r2SCAN+rVV10 gives an isolated slab with 8 metal-atom layers built from bulk ferroelectric Pca21 HfO2 in the (101) orientation ([001] polar axis, 1 N per 36 Å² cell replacing O on the positive side, each paired with one H⁺ added to the negative side) (remark: not checked against measurements) an effective CN in cation plane 7, counted from the surface toward which the polarization points of 6.5 and an effective CN in cation plane 8, counted from the surface toward which the polarization points of 5.1.
r2SCAN+rVV10 gives a free-standing (101) film of 8 cation layers cut from polar orthorhombic (Pca21) ZrO2 (polar axis c, with 1 × (3 O replaced by 2 N) on each face per 37 Å² cell, faces named by its polarization as cut) (remark: not checked against measurements; the film left that phase as it relaxed, and what it became depends on the search) an effective CN in cation plane 7, counted from the surface toward which the polarization points of 6.2 and an effective CN in cation plane 8, counted from the surface toward which the polarization points of 4.8.
r2SCAN+rVV10 gives an isolated slab with 8 metal-atom layers built from bulk ferroelectric Pca21 Hf0.5Zr0.5O2 in the (110) orientation (polar axis along c, alternating Hf and Zr planes, 2 H2O adsorbed per 37 Å² surface cell on each side) (remark: not checked against measurements; sensitive to the arrangement of H) an effective coordination number in cation layer 7, counted from the surface with the higher vacuum level of 6.6 and an effective coordination number in cation layer 8, counted from the surface with the higher vacuum level of 6.1.